r2SCAN+U predicts that NiFe5(PO4)6 [P1] has a field gradient Vzz (Ni) of -7.20 ×10²¹ V/m², a field gradient's asymmetry (Ni) of 0.33, a quadrupole coupling size (Ni) of 28.2 MHz and a highest NQR line (Ni) of 14.4 MHz. r2SCAN+rVV10 predicts that CdZnTe2 [I-42d] has a field gradient Vzz (Te) of -2.05 ×10²¹ V/m² and a field gradient's asymmetry (Te) of 0.38. r2SCAN+U gives GdCrTeO6 [P-31c] a field gradient Vzz (Gd) of -8.54 ×10²¹ V/m², a field gradient's asymmetry (Gd) of 0.00, a quadrupole coupling size (Gd) of 262 MHz, a highest NQR line (Gd) of 131 MHz, a field gradient Vzz (Cr) of 0.92 ×10²¹ V/m² and a field gradient's asymmetry (Cr) of 0.01. r2SCAN+rVV10 predicts that BaAg2SiTe2Se2 [C2] has a field gradient Vzz (Ba) of -2.51 ×10²¹ V/m², a field gradient's asymmetry (Ba) of 0.15, a quadrupole coupling size (Ba) of 14.3 MHz, a highest NQR line (Ba) of 7.20 MHz, a field gradient Vzz (Si) of -1.03 ×10²¹ V/m² and a field gradient's asymmetry (Si) of 0.25. r²SCAN gives BaMgZn2Al [I4mm] a field gradient Vzz (Ba) of 1.27 ×10²¹ V/m², a field gradient's asymmetry (Ba) of 0.00, a quadrupole coupling size (Ba) of 7.24 MHz, a highest NQR line (Ba) of 3.62 MHz, a field gradient Vzz (Mg) of -0.31 ×10²¹ V/m² and a field gradient's asymmetry (Mg) of 0.00. r2SCAN+U+rVV10 predicts that kremersite ((NH4)2FeCl5·H2O) has a field gradient Vzz (O) of -15.9 ×10²¹ V/m², a field gradient's asymmetry (O) of 0.56, a quadrupole coupling size (O) of 9.81 MHz and a highest NQR line (O) of 2.79 MHz. r2SCAN+rVV10 predicts that Cs2SbI5 [I4mm] has a field gradient Vzz (Cs) of 1.83 ×10²¹ V/m², a field gradient's asymmetry (Cs) of 0.54, a quadrupole coupling size (Cs) of 0.152 MHz, a highest NQR line (Cs) of 0.031 MHz, a field gradient Vzz (Sb) of -10.3 ×10²¹ V/m² and a field gradient's asymmetry (Sb) of 0.00. r²SCAN gives lithium orthoborate (Li3BO3) [P2_1/c] a field gradient Vzz (B) of 2.70 ×10²¹ V/m², a field gradient's asymmetry (B) of 0.06, a quadrupole coupling size (B) of 2.65 MHz and a highest NQR line (B) of 1.32 MHz. r²SCAN gives silver hexafluorotantalate (AgTaF6) [P-31c] a field gradient Vzz (Ag) of -2.75 ×10²¹ V/m², a field gradient's asymmetry (Ag) of 0.00, a field gradient Vzz (Ta) of -3.34 ×10²¹ V/m², a field gradient's asymmetry (Ta) of 0.00, a quadrupole coupling size (Ta) of 256 MHz and a highest NQR line (Ta) of 54.9 MHz. r2SCAN+rVV10 gives BaAgBiCl6 [P-31c] a field gradient Vzz (Bi) of 4.44 ×10²¹ V/m², a field gradient's asymmetry (Bi) of 0.00, a quadrupole coupling size (Bi) of 45.3 MHz, a highest NQR line (Bi) of 7.55 MHz, a field gradient Vzz (Cl) of 10.5 ×10²¹ V/m² and a field gradient's asymmetry (Cl) of 0.53. r²SCAN predicts that VFe14Si [Cmmm] has a field gradient Vzz (V) of 3.46 ×10²¹ V/m², a field gradient's asymmetry (V) of 0.52, a quadrupole coupling size (V) of 4.34 MHz, a highest NQR line (V) of 0.905 MHz, a field gradient Vzz (Si) of -0.41 ×10²¹ V/m² and a field gradient's asymmetry (Si) of 0.99. r²SCAN gives Y2ScRu [Imm2] a field gradient Vzz (Sc) of 3.18 ×10²¹ V/m², a field gradient's asymmetry (Sc) of 0.09, a quadrupole coupling size (Sc) of 16.9 MHz, a highest NQR line (Sc) of 3.63 MHz, a field gradient Vzz (Ru) of -8.64 ×10²¹ V/m² and a field gradient's asymmetry (Ru) of 0.90. r²SCAN predicts that FeCo3 [P4/nmm] has a field gradient Vzz (Fe) of 0.43 ×10²¹ V/m² and a field gradient's asymmetry (Fe) of 0.00. r²SCAN gives Zr8Ti [I4/mmm] a field gradient Vzz (Ti) of 0.06 ×10²¹ V/m², a field gradient's asymmetry (Ti) of 0.00, a quadrupole coupling size (Ti) of 0.368 MHz and a highest NQR line (Ti) of 0.079 MHz. r²SCAN gives Cs2KTlF6 [Fm-3m] a field gradient Vzz (Cs) of 0.00 ×10²¹ V/m², a field gradient Vzz (K) of 0.00 ×10²¹ V/m², a field gradient Vzz (Tl) of 0.00 ×10²¹ V/m², a field gradient Vzz (F) of 8.43 ×10²¹ V/m² and a field gradient's asymmetry (F) of 0.00. r²SCAN predicts that CsTa2(P3O10)(PO4)2 [P-1] has a field gradient Vzz (Cs) of 9.51 ×10²¹ V/m², a field gradient's asymmetry (Cs) of 0.41, a quadrupole coupling size (Cs) of 0.788 MHz and a highest NQR line (Cs) of 0.166 MHz.